DFT results

a-Zr₀.₅₄Al₀.₄₆O₁.₀₅₇N₀.₄₇₅ was studied in r2SCAN (remark: a learned potential made the glass), where its static relative permittivity equals 20.717.

amorphous B56N44 at 3.434 g/cm³ was studied in r2SCAN (remark: a learned potential made the glass), where its static relative permittivity equals 9.331.

Within r2SCAN, amorphous Si31Al29B27Zr13 oxide (remark: a learned potential made the glass) is found to have a static relative permittivity of 5.906.

non-crystalline Si–Al–O–N (23.5 at.% Si, 16.3 at.% Al, 37.3 at.% O and 22.9 at.% N) was studied in r2SCAN (remark: a learned potential made the glass), where its static relative permittivity equals 7.888.